Calculated properties

1. BaHOCl (P63mc): HSE06 hybrid DFT density 3.569 g/cm³, mean distance to the nearest neighbour 1.899 Å, lattice constant a 4.445 Å, lattice constant c 10.32 Å, mean distance from Cl to its 13 nearest neighbours 3.365 Å
2. PdRu (P-6m2), 1/1 superlattice: r2SCAN meta-GGA density 12.18 g/cm³, mean distance to the nearest neighbour 2.708 Å, lattice constant a 2.722 Å, lattice constant c 4.411 Å, mean distance from Ru to its 12 nearest neighbours 2.715 Å, mean distance from Pd to its 12 nearest neighbours 2.715 Å